DFT results

crystal & system & method & remark & result \\
\hline
CN adlayer on the Al/Cu-terminated (001) surface of η2-CuAl (axis setting b < c < a) & surface cell area 1.23 nm² & RPBE//rev-vdW-DF2 & not checked against measurements; the surface itself rearranges & adsorbate formation energy, averaged over all adsorbates at 5.7/nm², with respect to CH4(g), NH3(g) and H2(g) 2.71 eV \\
OH-covered Al-terminated Ni2Al3(10-11) & surface cell area 1.21 nm² & RPBE//rev-vdW-DF2 & not checked against measurements & E_form per adsorbate (mean, 0.8 nm⁻², reference states H2O(g), H2(g)) -1.53 eV; E_form per adsorbate (mean, 4.1 nm⁻², reference states H2O(g), H2(g)) -1.34 eV; E_form per adsorbate (mean, 5.8 nm⁻², reference states H2O(g), H2(g)) -1.30 eV; E_form per adsorbate (mean, 9.9 nm⁻², reference states H2O(g), H2(g)) -1.23 eV \\